At the DFT-r2SCAN level, hexagonal La3BeInS7 [P6_3] shows a rms displacement at 298 K (S, c) of 0.097 Å and a rms displacement at 298 K (S, perpendicular to c) of 0.096 Å.
According to DFT-r2SCAN, tetragonal DyCoIn5 [P4/mmm] has a rms displacement at 298 K (Dy, c) of 0.082 Å, a rms displacement at 298 K (Dy, perpendicular to c) of 0.077 Å, a rms displacement at 298 K (Co, c) of 0.094 Å, a rms displacement at 298 K (Co, perpendicular to c) of 0.081 Å, a rms displacement at 298 K (In, c) of 0.090 Å and a rms displacement at 298 K (In, perpendicular to c) of 0.094 Å.
At the DFT-r2SCAN level, monoclinic Na2Dy2B2TeO10 [P2_1/c] shows a rms displacement at 298 K (B, a) of 0.070 Å, a rms displacement at 298 K (B, b) of 0.079 Å, a rms displacement at 298 K (B, c) of 0.080 Å, a rms displacement at 298 K (Te, a) of 0.067 Å, a rms displacement at 298 K (Te, b) of 0.057 Å and a rms displacement at 298 K (Te, c) of 0.056 Å.
At the r2SCAN+U level, orthorhombic Li2MnBr4 [Cmmm] shows a rms displacement at 298 K (Li, a) of 0.198 Å, a rms displacement at 298 K (Li, b) of 0.206 Å, a rms displacement at 298 K (Li, c) of 0.190 Å, a rms displacement at 298 K (Mn, a) of 0.145 Å, a rms displacement at 298 K (Mn, b) of 0.131 Å and a rms displacement at 298 K (Mn, c) of 0.121 Å.
According to DFT-r2SCAN, rhombohedral MgSnSe2 [R-3m] has a rms displacement at 298 K (Mg, c) of 0.119 Å, a rms displacement at 298 K (Mg, perpendicular to c) of 0.120 Å, a rms displacement at 298 K (Sn, c) of 0.145 Å, a rms displacement at 298 K (Sn, perpendicular to c) of 0.122 Å, a rms displacement at 298 K (Se, c) of 0.114 Å and a rms displacement at 298 K (Se, perpendicular to c) of 0.110 Å.
According to r2SCAN+U, rhombohedral Zn2FeSbO6 [R3] has a rms displacement at 298 K (O, c) of 0.082 Å and a rms displacement at 298 K (O, perpendicular to c) of 0.072 Å.
At the DFT-r2SCAN level, tetragonal ScHf4N5 [I4/m] shows a rms displacement at 298 K (Sc, c) of 0.056 Å, a rms displacement at 298 K (Sc, perpendicular to c) of 0.056 Å, a rms displacement at 298 K (Hf, c) of 0.053 Å, a rms displacement at 298 K (Hf, perpendicular to c) of 0.051 Å, a rms displacement at 298 K (N, c) of 0.060 Å and a rms displacement at 298 K (N, perpendicular to c) of 0.059 Å.
According to DFT-r2SCAN, triclinic Tb2Cu(SO4)2(TeO3)2 [P-1] has a rms displacement at 298 K (Te, a) of 0.072 Å, a rms displacement at 298 K (Te, b) of 0.082 Å, a rms displacement at 298 K (Te, c) of 0.079 Å, a rms displacement at 298 K (S, a) of 0.085 Å, a rms displacement at 298 K (S, b) of 0.078 Å and a rms displacement at 298 K (S, c) of 0.080 Å.